- Ba3PtGa2 in C2/c: DFT-r2SCAN ⟨q_Bader⟩(Ba) 1.10 e, ⟨q_Bader⟩(Pt) -1.64 e, ⟨q_Bader⟩(Ga) -0.83 e
- ZrMn2Pt9 in P4/mmm: DFT-r2SCAN ⟨q_Bader⟩(Zr) 1.95 e, ⟨q_Bader⟩(Mn) 1.12 e, ⟨q_Bader⟩(Pt) -0.47 e
- MgRhSi in P4/nmm: DFT-r2SCAN ⟨q_Bader⟩(Mg) 1.59 e, ⟨q_Bader⟩(Rh) -1.23 e, ⟨q_Bader⟩(Si) -0.36 e
- C7H5Br2NO in P212121: r2SCAN+rVV10 ⟨q_Bader⟩(C) 0.26 e, ⟨q_Bader⟩(H) 0.18 e, ⟨q_Bader⟩(O) -1.26 e, ⟨q_Bader⟩(N) -1.35 e, ⟨q_Bader⟩(Br) -0.04 e
- WO2 in P42/mnm: r2SCAN+U ⟨q_Bader⟩(W) 2.52 e, ⟨q_Bader⟩(O) -1.26 e
- Ce2NpN4 in Pbam: DFT-r2SCAN ⟨q_Bader⟩(Ce) 1.91 e, ⟨q_Bader⟩(Np) 2.28 e, ⟨q_Bader⟩(N) -1.53 e
- TaNi2Te2 in Pnma: r2SCAN+rVV10 ⟨q_Bader⟩(Ni) -0.46 e, ⟨q_Bader⟩(Ta) 1.42 e, ⟨q_Bader⟩(Te) -0.25 e
- Fe3RhPd4 in Pmma: DFT-r2SCAN ⟨q_Bader⟩(Fe) 0.64 e, ⟨q_Bader⟩(Rh) -0.22 e, ⟨q_Bader⟩(Pd) -0.43 e